DFT results

magnesium difluoride (P3_121), O-for-F substitution (O_F), 16.7% O | RPBE | M_tot per cell: 1 μ_B | maximum local spin moment: 0.524 μ_B
β-trisilicon tetranitride, C-for-N substitution (C_N) (site 2 of 2), 12.5% C | PBE+D3(BJ) | M_tot per cell: 1 μ_B | maximum local spin moment: 0.758 μ_B
SiGe5N8 (I-4), Ga-for-Ge substitution (Ga_Ge) (site 2 of 2), 20% Ga | r2SCAN+rVV10 | M_tot per cell: 1 μ_B | maximum local spin moment: 0.125 μ_B
Y2Sc2AlN5 (Cm), Pb-for-Sc substitution (Pb_Sc) (site 1 of 2), 16.7% Pb | vdW-DF-cx | M_tot per cell: 1 μ_B | maximum local spin moment: 0.179 μ_B
Hf2TiS3Se3 (P3m1), Cl substituting for S (site 3 of 3), 1 in 12 | PBE+D3(BJ) (remark: doubtful: the moment doesn't fit the electron count, so bands are partly filled on this k-mesh) | M_tot per cell: 0.838 μ_B | maximum local spin moment: 0.201 μ_B
cadmium metastannate (R32), N-for-O substitution (N_O) (4-fold site), 16.7% N | PBE | M_tot per cell: 1 μ_B | maximum local spin moment: 0.760 μ_B
MnBi2Se2Te2 (P1), neutral Te interstitial, 28-atom cell | r2SCAN+rVV10 | M_tot per cell: 0.000 μ_B | maximum local spin moment: 4.362 μ_B
Bi2FeAlO6 (R3), Pb-for-Bi substitution (Pb_Bi) (site 2 of 2), 1 in 6 | PBE+U | M_tot per cell: 14 μ_B | maximum local spin moment: 3.874 μ_B
YSc2InN4 (I-4m2), Ti-for-Sc substitution (Ti_Sc) (site 2 of 2), 25% Ti | PBEsol (remark: doubtful) | M_tot per cell: 0.152 μ_B | maximum local spin moment: 0.053 μ_B
Ti2Si3C5 (P3m1), Ta-for-Ti substitution (Ta_Ti) (site 2 of 2), 1 in 6 | PBE | M_tot per cell: 1 μ_B | maximum local spin moment: 0.127 μ_B
InS, P substituting for S in a sheet, 5.56% P | r2SCAN | M_tot per cell: 1 μ_B | maximum local spin moment: 0.269 μ_B
Hf2ZrS6 (P-3m1), Cl-for-S substitution (Cl_S) (site 2 of 3), 1 in 24 | PBE+D3(BJ) (remark: doubtful) | M_tot per cell: 0.224 μ_B | maximum local spin moment: 0.033 μ_B
BST 50/50 (R3m), N-for-O substitution (N_O) (5-fold site), 16.7% N | PBE | M_tot per cell: 1 μ_B | maximum local spin moment: 0.269 μ_B
CdZnTe2 (P3m1), Al substituting for Zn (site 3 of 3), 1 in 9 | r2SCAN (remark: doubtful) | M_tot per cell: 0.111 μ_B | maximum local spin moment: 0.028 μ_B
ScSi2TaO8 (I-4m2), Ga-for-Si substitution (Ga_Si) (site 2 of 2), 1 in 6 | PBEsol (remark: doubtful: the moment doesn't fit the electron count, so bands are partly filled on this k-mesh) | M_tot per cell: 0.598 μ_B | maximum local spin moment: 0.085 μ_B
Al2PAs (R3m), Pb-for-Al substitution (Pb_Al) (next to 3 As and 1 P), under -1% of biaxial strain in the (0001) plane ({111} on the underlying cubic axes), 1 in 14 | PBEsol (remark: doubtful) | M_tot per cell: 0.406 μ_B | maximum local spin moment: 0.046 μ_B
alpha-NaAlO2 (R-3m), neutral Al vacancy, 52-atom cell | r2SCAN | M_tot per cell: 3 μ_B | maximum local spin moment: 0.382 μ_B
LaScAl2O6 (Imm2), neutral Sc vacancy, 40-atom cell | PBE | M_tot per cell: 3 μ_B | maximum local spin moment: 0.254 μ_B
muriate of potash (Immm), S-for-Cl substitution (S_Cl), under -1% of biaxial strain in the (110) plane, 1 in 16 | PBEsol | M_tot per cell: 1 μ_B
rutile titania, Nb-for-Ti substitution (Nb_Ti), 1 in 8 | LDA+U (remark: doubtful: the moment doesn't fit the electron count, so bands are partly filled on this k-mesh) | M_tot per cell: 0.528 μ_B | maximum local spin moment: 0.087 μ_B
dolomite CaMgC2O6 (R-3), Al substituting for C, 1 in 8 | vdW-DF-C09 | M_tot per cell: 1 μ_B | maximum local spin moment: 0.298 μ_B
Cd6S5Te (P3m1), neutral Cd vacancy (V_Cd) (site 3 of 6), 36-atom cell | PBE (remark: doubtful: the moment doesn't fit the electron count, so bands are partly filled on this k-mesh) | M_tot per cell: 1.006 μ_B | maximum local spin moment: 0.129 μ_B
Bi2Sb2S3Te3 (Cm), neutral Bi vacancy (next to 4 S and 1 Te), 30-atom cell | r2SCAN+D3(BJ) (remark: doubtful) | M_tot per cell: 0.259 μ_B | maximum local spin moment: 0.047 μ_B
MgMnSeTe (Pm), Bi-for-Mn substitution (Bi_Mn), 1 in 8 | HSE06 (remark: doubtful: the moment doesn't fit the electron count, so bands are partly filled on this k-mesh) | M_tot per cell: 5 μ_B | maximum local spin moment: 4.486 μ_B
wurtzite AlN (P63mc), Ge substituting for Al, 1 in 18 | r2SCAN | M_tot per cell: 0.999 μ_B | maximum local spin moment: 0.217 μ_B
AlInO3 (P6_3/mmc), Ti-for-Al substitution (Ti_Al), 1 in 8 | HSE06 (remark: doubtful) | M_tot per cell: 0.500 μ_B | maximum local spin moment: 0.344 μ_B
CdZnGe2O6 (R3), neutral Ge vacancy (site 2 of 2), 40-atom cell | SCAN | M_tot per cell: 4 μ_B | maximum local spin moment: 0.377 μ_B
MgZn2S3 (P3m1), As-for-S substitution (As_S) (site 5 of 6), 1 in 24 | PBEsol (remark: doubtful: the moment doesn't fit the electron count, so bands are partly filled on this k-mesh) | M_tot per cell: 0.778 μ_B | maximum local spin moment: 0.247 μ_B
anatase hafnium dioxide (I4_1/amd), Nb-for-Hf substitution (Nb_Hf), 1 in 10 | PBEsol | M_tot per cell: 1 μ_B | maximum local spin moment: 0.435 μ_B
KNaMg2As2 (P4mm), neutral K vacancy (V_K), 24-atom cell | r2SCAN+D4 (remark: doubtful) | M_tot per cell: 0.316 μ_B | maximum local spin moment: 0.032 μ_B
Cs2CdPbF6 (Fm-3m), neutral Cs vacancy (V_Cs), 40-atom cell | LDA (remark: doubtful) | M_tot per cell: 0.230 μ_B | maximum local spin moment: 0.022 μ_B
ilmenite-type LN, neutral Nb vacancy (V_Nb), 40-atom cell | PBE (remark: doubtful: the moment doesn't fit the electron count, so bands are partly filled on this k-mesh) | M_tot per cell: 2.014 μ_B | maximum local spin moment: 0.451 μ_B